DFT results

Q: What does DFT (r2SCAN) give for PbCd5S2Se4 (Cm)?
A: The distance from cadmium to the closest atom in its first coordination shell is 2.527 Å and the d_max from Cd to its first coordination shell is 2.710 Å.

Q: What does SevenNet-l3i5 (machine-learned potential) give for hcp Li (P6_3/mmc, No. 194) (+2.4% biaxial strain in the (11-20) plane) (remark: without LO-TO splitting)?
A: The top zone-centre optical mode is 248 cm^-1.

Q: What does DFT-PBEsol give for ordered AlP0.25As0.75 (Cm, No. 8) (-2.25% biaxial strain in the (001) plane)?
A: The average volume per atom is 22 Å^3/atom.

Task: estimate the SevenNet-0 (machine-learned potential) result for the lead zirconium niobium oxide Pb2ZrNbO6 (Pmm2, No. 25).
Answer: ΔEf -2.2 eV per atom

Task: estimate the DFT-PBEsol result for AgO (P21/c).
Answer: cell length a 5.710 Å, b 3.539 Å, c-axis length 5.508 Å, density ρ 7.750 g/cc, mean distance to the closest neighbouring atom 2.042 Å and conventional-cell β 107.5 deg
Experimentally, it has a density of 7.44 g/cm³ (298 K).

Q: What does PW91 give for ordered In0.5Ga0.5N (P3m1, No. 156)?
A: The average volume per atom is 14 Å^3/atom.

Q: What does DFT-PBE give for the aluminum scandium indium nitride AlScInN3 (P3m1, No. 156)?
A: The lowest q = 0 optical phonon frequency ν_opt (minus sign if imaginary) is 125.9 cm^-1, the average high-frequency dielectric constant is 8.337, the direction-averaged n(0) is 2.887 and the ne − no is 0.009.

Task: estimate the CHGNet 0.3.0+D3(BJ) (machine-learned potential) result for the potassium lithium bismuth oxide KLiBi2O6 (R32, No. 155) (-1% uniaxial strain along [1-100]).
Answer: strain energy per atom -3.153 meV/atom and uniaxial stress σ (positive in tension) -1.393 GPa

Task: estimate the DFT (r2SCAN) result for VTi3C2N2 (R3m, No. 160).
Answer: density ρ 5.347 g/cc, mean distance to the closest neighbouring atom 2.103 Å, cell length a 3.005 Å, c-axis length 29.38 Å and ⟨dNN⟩ (Ti site, 6-fold coordination) 2.132 Å

Task: estimate the rSCAN result for the lithium chromium telluride Li2CrTe2 (P-4m2, No. 115) (remark: doubtful: it includes the strain energy of another functional's geometry).
Answer: ΔEf -0.8 eV per atom

Task: estimate the DFT-PBE result for the vanadium aluminum oxide VAlO3 (R-3, No. 148) (-1.5% biaxial strain in the (0001) plane).
Answer: spin polarization around the Fermi energy 99.55 % and largest on-site spin moment 1.596 Bohr magnetons

Q: What does DFT-PBEsol give for the scandium indium gallium oxide ScIn2GaO6 (R3, No. 146) (+1% uniaxial strain along [1-100])?
A: The me* is 0.28 m0.